titanium (Ti) [No. 194], interstitial boron (B_i) diffusion, at the highest saddle for diffusion in three dimensions, B next to 6 Ti by r²SCAN (remark: rough, from a coarse k-mesh) -> relaxation volume 10.4 Å³
amorphous In-Zn oxide (In:Zn = 1:3), Zn atom (bonded to 4 O; to 3 O without the defect; 2.60 Å from the defect) at an O vacancy holding two H (charge +2; as one H on metal and a hydroxyl; the missing O was bonded to 2 In and 2 Zn; nearest metals Zn at 1.8 Å, Zn at 2.3 Å, In at 2.5 Å, In at 2.6 Å and Zn at 2.8 Å) by HSE06 on r2SCAN geometries (remark: such values missed their lab check; a learned potential made the glass) -> quadrupole coupling C_Q of ⁶⁷Zn 40.2 MHz
bixbyite-phase In2O3(111) after hydroxylation, with 3.4 OH/nm² in bridging positions, surface In atom (bonded to 5 O; 1.5 Å below the adsorbate-free surface's top heavy atom) beside the adsorbed product of the step OH* + aniline → NHPh* + H2O, coverage 0.56 per nm² by HSE06 ΔSCF on r2SCAN+rVV10 geometries (remark: the product may have lower forms) -> core-level In 3d5/2 binding-energy shift (relative to the substrate's own line) 0.29 eV
gas-phase dissociative ionization e⁻ + GeHEt3 → GeHEt2⁺ + C2H5 + 2 e⁻ by r2SCAN-D4//ωB97X-D3(BJ) (remark: not checked against measurements) -> thermochemical threshold energy at 0 K 9.57 eV
a-InGaZnO4 cooled at a rate of 3 × 10¹² K/s, O atom (bonded to 1 In and 2 Ga; 3.25 Å from the defect) at an O vacancy (charge 0; the missing O was bonded to 2 In and 1 Zn; nearest metals Zn at 1.6 Å, In at 1.9 Å, In at 1.9 Å, Ga at 3.3 Å and Zn at 3.6 Å) by r²SCAN (remark: such values missed their lab check; a learned potential made the glass) -> quadrupole coupling C_Q of ¹⁷O 5.04 MHz, field-gradient asymmetry η 0.56
beta-Si3N4 [P63/m], As on N's site, charge +1, spin 1/2, on the N site with 3 Si at a mean 1.73 Å, about C3h symmetry, nucleus: Si with 4 N at 1.73 to 1.77 Å, 3.38 Å from the atom with the most spin, mean of 6 alike by r2SCAN on HSE06 geometries (remark: this charge is never the stable one) -> net spin on the atom (in its Voronoi cell) 0.001 electrons
dissociation step cyclo[CH(SiH2)CHCHCHCH]_ads → Cp_ads + SiH2_ads on a δ-Ni2Si(100) slab terminated by Ni (bulk cell axes b < a < c) by rev-vdW-DF2 (remark: this method missed its lab check; no saddle, as the path falls straight to the products) -> energy of the proposed path's top above the adsorbed reactant 0.67 eV
a-SiO2 with a surface OH coverage of 4.1 per nm², RuO4 adsorbed on a full inhibitor layer of octylphosphonic acid (bound by OctPO3H2 + OH* → PC8H18O3* + H2O; 4.1 per nm²), 1.45 nm² cell, gas at 10 Pa by transition-state theory on r2SCAN+rVV10 (remark: not checked against measurements; one patch of a glass that a learned potential made; the slab has a lower form; with estimated vibrations) -> log10 of the equilibrium fractional coverage by the intact molecule, ignoring reactions (250 °C) -6.5